Compound & Space group & Case & Theory & Remark & Result \\
\hline
ZnPd₁₄Sc & No. 123 & neutral V_Pd center (site 4 of 5), 32-atom cell & OFR2 & - & electronic density of states near the Fermi level (within about 0.4 eV) 1.083 states/eV per atom \\
AgLa₂Si & No. 11 & - & hybrid DFT (HSE06) & - & calculated E_gap 0.0 eV \\
CaNbB4 & P6/mmm & (11-20) surface, 7.7 Å film & hybrid DFT (HSE06) & - & electronic density of states near the Fermi level (within about 0.2 eV) 0.299 states/eV per atom \\
AlCoMn₂ & No. 216 & Au_Al center, 25% Au & PBEsol+SOC & doubtful: the moment doesn't fit the electron count, so bands are partly filled on this k-mesh & total spin magnetic moment of the cell 28.98 Bohr magnetons; largest local spin magnetic moment μ_spin 3.173 Bohr magnetons; magnitude of the largest atomic orbital magnetic moment 0.050 Bohr magnetons \\
FeSi2 & Cmce & W substituting for Fe (site 1 of 2), 12.5% W & hybrid DFT (HSE06) & - & lattice constant a 9.797 angstrom; b-axis lattice constant 7.773 angstrom; c-axis lattice parameter 7.862 angstrom; doped-site bond distance d_avg, averaged over the 8 nearest neighbours 2.480 angstrom; volume change per atom 3.539 % \\
HfPtSi2 & Pmn21 & (010) surface, 11.4 Å film & DFT (PBEsol) & - & surface formation energy 2.0 J/m² \\
Zr₅Ge₃O & No. 193 & neutral V_Zr center (8-fold site), 36-atom cell & DFT (PBEsol) & - & electronic density of states near the Fermi level (within about 0.4 eV) 0.508 states/eV per atom \\
VRu2Si & P4/mmm & Mo substituting for V, 1 in 8 & SevenNet-l3i5 (machine-learned potential) & doubtful: it relaxed to a cell whose proportions differ from the given one's by over 8% & energy of substitution 0.8 eV \\
BaZnO₂ (barium zincate) & No. 63 & neutral V_Ba center, 32-atom cell & r2SCAN+D4 & - & total spin magnetic moment of the cell 2 Bohr magnetons; largest local spin magnetic moment μ_spin 0.183 Bohr magnetons \\
InPd₁₄Mg & No. 123 & neutral In_Pd center (site 1 of 5), 32-atom cell & DFT (r2SCAN) & - & electronic density of states near the Fermi level (within about 0.4 eV) 1.004 states/eV per atom \\
TaTi3C4 & Cmmm & - & r2SCAN+SOC & - & electronic density of states near the Fermi level (within about 0.4 eV) 0.221 states/eV per atom \\
half-Heusler MnNiSb & No. 216 & neutral V_Mn center, 24-atom cell & DFT (r2SCAN) & - & average nearest-neighbor outward relaxation at the defect site 0.036 angstrom; maximum atomic displacement in the host lattice 0.036 angstrom \\
RuMoNb₂ & No. 225 & - & DFT (r2SCAN) & - & electronic density of states near the Fermi level (within about 0.4 eV) 0.448 states/eV per atom \\
TaHfGe & No. 139 & - & MACE-MPA-0 (machine-learned potential) & - & lowest zone-center optical phonon frequency (negative if imaginary) 78.52 cm-1 \\
GaTi₂N & No. 194 & Sb_Ga center, 1 in 8 & DFT (r2SCAN) & - & electronic density of states near the Fermi level (within about 0.4 eV) 0.440 states/eV per atom \\
YSb₄Te₇ & No. 164 & Sn_Sb center (3-fold site), 1 in 12 & HSE06+D3(BJ) & - & energy of substitution -1.2 eV \\
La5Si2Te & Fmmm & - & DFT (PBEsol) & - & lattice constant a 11.27 angstrom; b-axis lattice constant 11.27 angstrom; c-axis lattice parameter 14.20 angstrom \\
Sn₃Y₅ (1 0 1) surface & No. 140 & 13.5 Å film & DFT (r2SCAN) & - & work function 3.3 eV \\
Pd₂RuHf₃ (1 1 0) surface & No. 123 & 4.5 Å film & PET-OMat-S (machine-learned potential) & - & surface formation energy 1.4 J/m² \\
rock-salt plutonium monotelluride (1 1 0) surface & - & 4.3 Å film & DFT (r2SCAN) & - & work function 3.2 eV \\
PbSnSe2 & R-3m & Cl substituting for Se (next to 6 Pb), 1 in 16 & hybrid DFT (HSE06) & - & energy of substitution 0.0 eV \\
Pd₃Pt₃Mo (0001) surface & No. 176 & 6.7 Å film & DFT (r2SCAN) & - & average nearest-neighbor distance ⟨dNN⟩ 2.700 angstrom; film thickness measured between the outermost atomic centers 4.643 angstrom; separation of the closest pair of atoms 2.597 angstrom \\
Ga5Al2As6Sb & R3m & neutral Ga vacancy (site 5 of 5), 42-atom cell, from the pure elements & MACE-MPA-0 (machine-learned potential) & - & formation enthalpy 2.5 eV \\
ordered CdSe₀.₆Te₀.₄ (1 0 0) surface & No. 119 & 8.8 Å film & DFT (LDA) & doubtful: it includes the strain energy of another functional's geometry & surface formation energy 0.4 J/m² \\